Computed values

Task: estimate the DFT-r2SCAN result for an O atom (bonded to 2 In, 1 Ga and 1 Zn; 2.77 Å from the defect) at an O vacancy holding one H (charge -1; as H on metal; the missing O was bonded to 2 In and 1 Ga; nearest metals Ga at 2.1 Å, Ga at 2.3 Å, In at 2.6 Å, In at 2.8 Å and In at 3.5 Å) in glassy InGaZnO₄ (remark: not checked against measurements; a learned potential made the glass; it may ionize in a larger cell; metals trap two of the electrons, and in HSE06 such forms are almost never as stable as charge +1; without the cell's charged background, about 0.2 eV higher per unit of positive charge; with the core hole its sign may differ).
Answer: initial-state O 1s core-level shift (CLS) from the mean O binding energy in the defect-free film -0.17 eV and O 1s binding energy shift in the initial-state approximation, relative to the same atom without the defect 0.15 eV

Q: What does ωB97M(2)//PBE0-D3(BJ) give for the gas-phase reaction SbMe2I → SbMe2 + I?
A: The enthalpy of bond dissociation at 298 K is 235.0 kJ mol⁻¹.

Q: What does scalar-relativistic CCSD(T) give for an isolated neutral Cs–Cs atom pair (energy: CM frame, scattering: classical, potential: repulsive part, state: lowest found) (remark: not checked against measurements)?
A: The σMT(E = 100 eV) is 7.32 Å² and the σMT(E = 300 eV) is 4.29 Å².

Q: What does DFT-r2SCAN give for titanium nitride (TiN) (Fm-3m) (uniaxial strain εzz, z ⊥ (111), εxx = εyy = εxy = 0)?
A: The ρv² of the slowest elastic wave at 9% elongation is 113.5 GPa and the ρv² of the slowest elastic wave at 12% elongation is 79.7 GPa.

Task: estimate the ωB97X-D3(BJ) result for the reactant complex of the gas-phase reaction Hf(CH3O)3Cp + SiH(NH2)3 → HfH(CH3O)2Cp + Si(NH2)3(OCH3) (singlet; second reactant: a molecular model of a hydride on nitride; surface modeled: silicon nitride).
Answer: hafnium–oxygen distance for the bond that the reaction cleaves 1.99 Å, Hf-O Mayer bond order (bond broken by the reaction) 0.85, silicon–hydrogen distance for the bond that the reaction cleaves 1.48 Å, Si-H Mayer bond order (bond broken by the reaction) 0.96, hafnium–hydrogen distance for the bond that the reaction forms 3.73 Å and Mayer bond order for the hafnium–hydrogen bond established in the course of the reaction 0.00

Task: estimate the r2SCAN+rVV10//rev-vdW-DF2 result for CH2NC adsorbed on Cu(111) (remark: the same calculation in rev-vdW-DF2 missed its lab check).
Answer: formation energy w.r.t. CH₄(g) + NH₃(g) + H₂(g) 4.54 eV

Task: estimate the r2SCAN with a full core hole result for an O atom (neighbours Zn at 1.89 Å (which has 4 O), Zn at 1.93 Å (4 O), Zn at 1.95 Å (4 O), Zn at 1.96 Å (4 O)) in a-In-Zn-O (cation ratio In:Zn = 1:3) (defect-free quenched configuration #4, spectral broadening 1 eV, measured ZnO peak used as the energy calibration standard) (remark: such values missed their lab check; a learned potential made the glass).
Answer: leading-edge position of the O K-edge XAS at σ_abs = 0.25 Mb 532.27 eV, absorption-weighted mean photon energy ⟨E⟩ at the O K edge from 528 to 548 eV 539.09 eV, E_peak (O K-edge XAS, peak 1 of 3) 535.0 eV, energy of the 2nd of 3 peaks in the O K-edge XANES 537.9 eV and photon energy at the 3rd of 3 O K-edge absorption maxima 543.7 eV

Task: estimate the RPBE//rev-vdW-DF2 result for Ir(EtCp)(chd) adsorbed on Ir(111) precovered with 7.4 O per nm² (1.61 nm² cell, chd: 1,3-cyclohexadiene) (remark: the same calculation in rev-vdW-DF2 missed its lab check on clean surfaces; includes a transfer of charge that depends on the cell, and is probably overstated; an adsorbed state may be short-lived).
Answer: energy of adsorption (negative = exothermic) 0.17 eV

Task: estimate the scalar-relativistic r2SCAN result for an isolated neutral Ga–Y atom pair (Φ = V/VC, with VC the bare-nucleus Coulomb repulsion, lowest electronic state found) (remark: not checked against measurements).
Answer: V(r)/[Z₁Z₂e²/(4πε₀r)] at a separation of 1.3 Å 0.00300, V(r)/[Z₁Z₂e²/(4πε₀r)] at a separation of 1.4 Å 0.00215, V(r)/[Z₁Z₂e²/(4πε₀r)] at a separation of 1.5 Å 0.00153, V(r)/[Z₁Z₂e²/(4πε₀r)] at a separation of 1.6 Å 0.00109, V(r)/[Z₁Z₂e²/(4πε₀r)] at a separation of 1.8 Å 0.000523 and V(r)/[Z₁Z₂e²/(4πε₀r)] at a separation of 2 Å 0.000184

Task: estimate the harmonic transition-state theory on RPBE//rev-vdW-DF2 result for the reaction MoH(Cp)* → Mo(Cp)* + H* on Si-terminated hexagonal MoSi2(10-11).
Answer: 200 °C forward rate constant, log10(k/s⁻¹) 6.6, 300 °C forward rate constant, log10(k/s⁻¹) 7.8, 400 °C forward rate constant, log10(k/s⁻¹) 8.6 and log10 of the backward rate constant in site⁻¹ s⁻¹ at 300 °C and unit coverages 7.2

Q: What does scalar-relativistic PBE0 give for an isolated pair of neutral As and Y atoms (lowest electronic state found, relative to the separate atoms) (remark: not checked against measurements)?
A: The pair potential V(r) at r = 2.2 Å is -2.347 eV.

Q: What does HSE06 (partly with r2SCAN force constants) + T-matrix and Boltzmann transport give for a Sb dopant on a Sn site in cassiterite (tin dioxide) (charge state +1, free-carrier scattering neglected, defect concentration 1 × 10²⁰ cm⁻³) (remark: the same calculation in r2SCAN missed its lab check on dopants that give free carriers; the defect's scattering is probably a little low)?
A: The in-plane (⊥ c) lattice thermal conductivity at 300 K is 39.2 W/mK and the lattice thermal conductivity along the c axis at 300 K is 58.7 W/mK.

Q: What does r2SCAN+rVV10 give for single Mn atom on suspended single-layer 1T-ZrS₂ with one V_S in the top face (adatom site after deposition from below)?
A: The q_Bader(Mn) is 0.59 e, the minimum Mn–S distance is 2.24 Å and the minimum Mn–Zr distance is 2.87 Å.

Q: What does RPBE at r2SCAN's lattice give for C in an interstitial position in monoclinic hafnium oxide (P2₁/c) (defect charge +1, C1 point symmetry)?
A: The interatomic distance d_C–O from the defect C, averaged over 2 adjacent O atoms is 1.430 Å.

Q: What does PBEsol on r2SCAN+rVV10 geometries give for perovskite SrTiO3 with 6 Y for Sr and 6 Al for Ti in 8 formula units (one quasi-random cell, stress-free, space group Pm, pseudocubic axes a ≤ b ≤ c) (remark: not checked against measurements)?
A: The mean Born dynamical charge of strontium in the a direction is 2.46 e, the average Born effective charge of Sr along the b axis is 2.62 e, the average c-axis Born charge of strontium is 2.80 e, the mean Born dynamical charge of yttrium in the a direction is 3.84 e, the average Born effective charge of Y along the b axis is 4.04 e and the average c-axis Born charge of yttrium is 3.81 e.

Q: What does DFT-r2SCAN give for a Si dopant on a Zn site in zincite (zinc oxide) (charge +2, C3v symmetry, local vibrational mode: the 3rd highest of 3, mostly of atoms other than the defect's Si)?
A: The modal KE fraction (O neighbour, 1.67 Å from defect Si) is 0.26, the KE(O)/KE(mode) for O at 1.66 Å from defect Si (maximum over 3 such atoms) is 0.25, the kinetic energy distribution (KED) fraction for the 2nd most contributing of 3 O atoms located 1.66 Å from the defect Si is 0.24 and the kinetic energy distribution (KED) fraction for the 3rd most contributing of 3 O atoms located 1.66 Å from the defect Si is 0.24.